DFT results

formula, symmetry, system, functional, CQ(⁶⁹Ga) [MHz], η_EFG, Voronoi spin population of the atom [electrons], s-orbital spin population in the atom's PAW sphere [electrons], p-orbital spin population in the atom's PAW sphere [electrons]
wurtzite GaN, P6_3mc, "substitutional Cr on the Ga site (Cr_Ga), charge +1, spin 1, about C3v symmetry, nucleus: Ga with 4 N at 1.93 to 1.99 Å, 3.2 Å from the atom with the most spin, mean of 6 alike", HSE06, 15.0, 0.17, 0.007, 0.003, 0.005